Calculated properties

BiFeO<sub>6</sub>PbSr (F-43m, #216), lattice parameters set to SrPbFeNbO<sub>6</sub> values | PET-OMat-S (machine-learned potential) | lowest optical phonon at the zone centre (negative if imaginary): -189.7 cm⁻¹
C<sub>6</sub>Ti<sub>3</sub>VZr<sub>2</sub> (P4/mmm, #123) | PET-MAD-S 1.6 (machine-learned potential) | lowest optical phonon at the zone centre (negative if imaginary): 111.8 cm⁻¹
S<sub>2</sub>Sb<sub>2</sub>Se (R-3m, #166) | vdW-DF-cx | lowest optical phonon at the zone centre (negative if imaginary): 60.98 cm⁻¹
Ag<sub>2</sub>CaMg<sub>2</sub> (I4/mmm, #139), (100)-plane biaxial strain: +1% | PET-OMat-S (machine-learned potential) | lowest optical phonon at the zone centre (negative if imaginary): 74.81 cm⁻¹
TlBiSe2 (R3m) | PET-OMat-S (machine-learned potential) | lowest optical phonon at the zone centre (negative if imaginary): 35.24 cm⁻¹
Ag<sub>4</sub>Te<sub>4</sub>Ti (I-42m, #121) | BLYP | lowest optical phonon at the zone centre (negative if imaginary): 23.06 cm⁻¹
HgMgSn<sub>2</sub>Te<sub>4</sub> (P2/m, #10) | DFT-r2SCAN | lowest optical phonon at the zone centre (negative if imaginary): 25.97 cm⁻¹
K2HSBr (P21/m) | PET-MAD-S 1.6 (machine-learned potential) | lowest optical phonon at the zone centre (negative if imaginary): 47.17 cm⁻¹